Calculated properties

According to transition-state theory on ωB97M-V//r²SCAN+rVV10, the reaction O-H* + HfCl4 → O-HfCl3* + HCl on (0001) facet of hexagonal La$_2$O$_3$ bearing 10.0 hydroxyl (OH) groups per square nanometer (in-plane cell area 1.20 nm², pressure of the gas 10 Pa) (remark: r2SCAN+rVV10 missed its lab check on sticking probabilities; a higher saddle may lie on the way; includes a rearrangement of the surface; other bonds change too; the saddle may be that of another motion; the slab has a lower form; the surface has many forms, and lower ones may exist; with estimated vibrations) has an activation energy for reaction out of the adsorbed state from the Arrhenius equation at 250 °C of 1.31 eV and a decadic logarithm of the rate coefficient in s⁻¹ for reaction out of the adsorbed state at 250 °C of 0.2. According to transition-state theory on r²SCAN+rVV10, the reaction O-H* + Ru(tmm)(CO)3 → O-Ru(CO)3(tmm·H)* (Ru(tmm)(CO)3 = tricarbonyl(trimethylenemethane)ruthenium) at a full inhibitor layer of acetic acid (bound by AcOH + OH* → C2H3O2* + H2O; 4.1 per nm²), less one molecule per cell, on native oxide of molybdenum, modeled as amorphous MoO$_3$ with 4.1 OH per nm² (in-plane cell area 1.46 nm², pressure of the gas 10 Pa) (remark: not checked against measurements; a structure isn't fully relaxed; from a constrained structure, not a true saddle; one patch of a glass that a learned potential made; the reference layer relaxed to a lower form; with estimated vibrations) has an activation energy for reaction out of the adsorbed state from the Arrhenius equation at 250 °C of 0.95 eV, a log10 of the first-order pre-exponential factor for reaction of the adsorbed species in s⁻¹ at 250 °C of 13.2, a decadic logarithm of the rate coefficient in s⁻¹ for reaction out of the adsorbed state at 250 °C of 4.1, a log10 of the rate constant of the reverse reaction in s⁻¹ at 250 °C of 3.2 and a log10(r$_{fwd}$ / s⁻¹) per site at 250 °C, reverse reaction neglected of -4.9. According to transition-state theory on HSE06-D3(BJ)//r²SCAN+rVV10, the reaction O-H* + AlMe3 → O-AlMe2* + CH4 (AlMe3 = trimethylaluminium) at a full inhibitor layer of acetic acid (bound by AcOH + OH* → C2H3O2* + H2O; 5.4 per nm²), less one molecule per cell, on OH-terminated amorphous Al$_2$O$_3$ (7.2 OH nm⁻²) (in-plane cell area 1.11 nm², pressure of the gas 10 Pa) (remark: not checked against measurements; an unconfirmed saddle; one patch of a glass that a learned potential made; the reference layer relaxed to a lower form; the slab has a lower form; with estimated vibrations) has an activation energy for reaction out of the adsorbed state from the Arrhenius equation at 250 °C of 1.08 eV, a decadic logarithm of the rate coefficient in s⁻¹ for reaction out of the adsorbed state at 250 °C of 2.7, a log10 of the rate constant of the reverse reaction in s⁻¹ at 250 °C of -7.2 and a log10 of the reaction probability at 250 °C of -2.7. According to transition-state theory on HSE06-D3(BJ)//r²SCAN+rVV10, the reaction NH2* + aniline → NHPh* + NH3 on aminated (001) surface of monoclinic HfO$_2$ with bridging NH$_2$ and OH densities of 3.8 and 3.8 nm⁻², respectively (in-plane cell area 1.06 nm², pressure of the gas 10 Pa) (remark: r2SCAN+rVV10 missed its lab check on sticking probabilities; the slab has a lower form) has an activation energy for reaction out of the adsorbed state from the Arrhenius equation at 250 °C of 0.80 eV, a decadic logarithm of the rate coefficient in s⁻¹ for reaction out of the adsorbed state at 250 °C of 5.3, a log10 of the rate constant of the reverse reaction in s⁻¹ at 250 °C of 12.3 and a log10 of the reaction probability at 250 °C of -3.2. According to transition-state theory on optB88-vdW//r²SCAN+rVV10, the reaction HfCl4 → HfCl3* + Cl* at a full inhibitor layer of pivalic acid (bound by tBuCOOH → C5H9O2* + ½ H2; 3.8 per nm²) on Ru (0001), bare (in-plane cell area 1.57 nm², pressure of the gas 10 Pa) (remark: not checked against measurements; from a constrained structure, not a true saddle; the top may be a constrained point on the way into the layer; with estimated vibrations) has an activation energy for reaction out of the adsorbed state from the Arrhenius equation at 250 °C of 0.41 eV, a decadic logarithm of the rate coefficient in s⁻¹ for reaction out of the adsorbed state at 250 °C of 8.1, a log10 of the rate constant of the reverse reaction in s⁻¹ at 250 °C of 3.1 and a log10 of the reaction probability at 250 °C of -6.0. According to transition-state theory on rev-vdW-DF2//r²SCAN+rVV10, the reaction O-H* + Ru(dmpd)2 → O-Ru(dmpd)* + Hdmpd (Ru(dmpd)2 = bis(2,4-dimethylpentadienyl)ruthenium) on OH-terminated amorphous Ta$_2$O$_5$ (4.7 OH nm⁻²) (in-plane cell area 1.27 nm², pressure of the gas 10 Pa) (remark: this method missed its lab check on sticking probabilities; a higher saddle may lie on the way; an upper limit; one patch of a glass that a learned potential made; the slab has a lower form) has an activation energy for reaction out of the adsorbed state from the Arrhenius equation at 250 °C of 0.35 eV, a decadic logarithm of the rate coefficient in s⁻¹ for reaction out of the adsorbed state at 250 °C of 9.2 and a log10 of the reaction probability at 250 °C of -1.1. According to transition-state theory on r²SCAN+rVV10, the reaction O-H* + MoO2Cl2 → O-MoO2Cl* + HCl at a full inhibitor layer of butyltrihydroxysilane (bound by Si(nBu)(OH)3 + H* → SiC4H11O2* + H2O; 2.8 per nm²), less one molecule per cell, on OH-terminated amorphous SiO$_2$ (4.1 OH nm⁻²) (in-plane cell area 1.45 nm², pressure of the gas 10 Pa) (remark: not checked against measurements; one patch of a glass that a learned potential made; the slab has a lower form; with estimated vibrations) has an activation energy for reaction out of the adsorbed state from the Arrhenius equation at 400 °C of 0.49 eV, a log10 of the first-order pre-exponential factor for reaction of the adsorbed species in s⁻¹ at 400 °C of 13.2, a decadic logarithm of the rate coefficient in s⁻¹ for reaction out of the adsorbed state at 400 °C of 9.6, a log10 of the rate constant of the reverse reaction in s⁻¹ at 400 °C of 9.7, a k$_B$ T² d ln k$_{des}$/dT for the gaseous product at 400 °C of 0.46 eV and a log₁₀ of the Arrhenius prefactor for desorption of the gaseous reaction product, in s⁻¹, at 400 °C of 16.3. According to transition-state theory on HSE06-D3(BJ)//r²SCAN+rVV10, the reaction N-H* + Ru(EtCp)2 → N-Ru(EtCp)* + EtCpH (Ru(EtCp)2 = bis(ethylcyclopentadienyl)ruthenium) at a full inhibitor layer of hexafluoroacetylacetone (enol) (bound by Hhfac + NH2* → C5HO2F6* + NH3; 1.7 per nm²) on NH$_2$/NH-terminated amorphous Si$_3$N$_4$ (4.3 NH$_2$/nm², 4.3 NH/nm²) (in-plane cell area 1.16 nm², pressure of the gas 10 Pa) (remark: not checked against measurements; its edge-sharing tetrahedra may be unusually reactive; one patch of a glass that a learned potential made; the slab has a lower form; with estimated vibrations) has an activation energy for reaction out of the adsorbed state from the Arrhenius equation at 250 °C of 3.33 eV, a decadic logarithm of the rate coefficient in s⁻¹ for reaction out of the adsorbed state at 250 °C of -19.1, a log10 of the rate constant of the reverse reaction in s⁻¹ at 250 °C of 9.0, a k$_B$ T² d ln k$_{des}$/dT for the gaseous product at 250 °C of 1.00 eV, a log10(k$_{des}$/s⁻¹) of the gaseous product at 250 °C of 8.7 and a log10 of the reaction probability at 250 °C of -33.3.